{"formula": "Mg2PCl", "sg": "#160", "case": "Te atom occupying a Cl lattice site, ε_biaxial = +1.2%, strain plane (0001) in the ordered-cell basis, doping level 1/7", "xc": "PBEsol", "remark": "doubtful: the moment doesn't fit the electron count, so bands are partly filled on this k-mesh", "net spin moment of the cell [μB]": 0.555, "largest spin moment on one atom [μB]": 0.073}
{"formula": "R-phase BiFeO3", "case": "P atom occupying an O lattice site, substitution level 1/18", "xc": "r2SCAN+rVV10", "net spin moment of the cell [μB]": 1, "largest spin moment on one atom [μB]": 3.748}
{"formula": "Y2Sc3N5", "sg": "#166", "case": "neutral Sc vacancy (site 2 of 2), simulation box of 30 atoms", "xc": "PBEsol", "remark": "doubtful: the moment doesn't fit the electron count, so bands are partly filled on this k-mesh", "net spin moment of the cell [μB]": 1.59, "largest spin moment on one atom [μB]": 0.141}
{"formula": "In3GaN4", "sg": "#156", "case": "neutral N vacancy (site 2 of 4), simulation box of 32 atoms", "xc": "r²SCAN", "remark": "doubtful", "net spin moment of the cell [μB]": 0.207, "largest spin moment on one atom [μB]": 0.017}